Calculated properties

Compound	Space group	Functional	Largest atomic moment [μB]	Magnetisation [T]	Size of the spin polarisation at Fermi level [%]	Lead of parallel spins over the best other order [meV per magnetic atom]
CsV6Sn2Sb4	C2/m	r²SCAN+rVV10	1.45	0.00	0.00	-41